{"formula": "trigonal GaAl3N4", "sg": "P3m1", "case": "uniaxial [0001] strain of +2.4%, laterally clamped", "xc": "r²SCAN", "average nearest-neighbor distance ⟨d_NN⟩ [Å]": 1.912, "min. Ga–1NN distance [Å]": 1.937, "longest Ga–X distance (X = first-shell neighbor) [Å]": 1.997}
{"formula": "tetragonal Ni2AuAl", "sg": "P4/mmm", "xc": "LDA", "mean Fermi velocity ⟨v_F⟩ [10⁵ m/s]": 2.633}
{"formula": "hexagonal PdSn", "sg": "P63/mmc", "case": "in the AuSn lattice", "xc": "LDA", "mean density of states in a window of roughly ±0.2 eV centred on E_F [states/eV per atom]": 0.504, "mean Fermi velocity ⟨v_F⟩ [10⁵ m/s]": 8.092}
{"formula": "BaCaMo2N2", "sg": "P-4m2", "xc": "MS-PBEl", "mean density of states in a window of roughly ±0.2 eV centred on E_F [states/eV per atom]": 0.361}
{"formula": "orthorhombic La2PdIrMg4", "sg": "Amm2", "xc": "BEEF-vdW", "mean atomic volume [Å³/atom]": 23.8}
{"formula": "RhIn2", "sg": "I4/mcm", "xc": "GGA-PBEsol", "Voigt–Reuss–Hill shear modulus [GPa]": 42.25, "Young's modulus (Voigt–Reuss–Hill average) [GPa]": 110.2, "elastic stiffness coefficient c11 [GPa]": 137.7, "elastic stiffness coefficient c12 [GPa]": 97.34, "elastic stiffness coefficient c13 [GPa]": 54.51, "elastic stiffness coefficient c33 [GPa]": 156.3}
{"formula": "tetragonal Na2Mg2PSb", "sg": "P4mm", "xc": "PET-MAD-S 1.6 (machine-learned potential)", "elastic stiffness coefficient c44 [GPa]": 5.14, "Poisson's ratio (Voigt–Reuss–Hill average)": 0.268, "polycrystalline longitudinal sound velocity [km s⁻¹]": 3.892, "S-wave velocity of the polycrystalline material [km s⁻¹]": 2.191, "Debye temperature Θ_D from the average sound velocity [K]": 250.9}
{"formula": "orthorhombic BiSbO3", "sg": "Pna21", "case": "uniaxial [100] strain of +3%, laterally clamped", "xc": "r²SCAN", "calculated energy gap [eV]": 2.80}